DFT-r2SCAN gives Cl at the Σ3 (112)[1-10] symmetric tilt grain boundary (coherent twin) in bcc Mo (substituting for Mo, 2.74 solute atoms per nm²) a shortest Cl-Mo distance of 2.44 Å, a Bader charge of the Cl solute of -0.80 e and an expansion normal to the boundary, relative to the clean one of 0.00 Å.